Simulation summary

Task: estimate the HSE06 result for the ordered Mg0.5Zn0.5O(100) surface (space group #51) (t_film = 14.8 Å).
Answer: mean distance to the nearest neighbour 2.102 Å, distance between the film's outermost nuclei 12.78 Å and shortest distance between two atoms 2.064 Å

Q: What does r2SCAN give for the AlGa2PtLa(100) surface (space group #44) (t_film = 8.5 Å)?
A: The mean distance to the nearest neighbour is 2.632 Å, the distance between the film's outermost nuclei is 6.647 Å and the shortest distance between two atoms is 2.436 Å.

Task: estimate the PBEsol result for a slab model of the (010) surface of Ru2Si (≈8 Å thick, Ru → Co substitution at the outermost Ru sites).
Answer: mean distance to the nearest neighbour 2.342 Å, height between the outermost atoms 5.843 Å and distance from a replaced site to the nearest atom of the rest of the film 2.273 Å

Q: What does r2SCAN give for the (100) surface of YRh2Zn4 (space group P42/mnm) (14.7 Å film)?
A: The mean distance to the nearest neighbour is 2.570 Å, the distance between the film's outermost nuclei is 14.22 Å and the shortest distance between two atoms is 2.423 Å.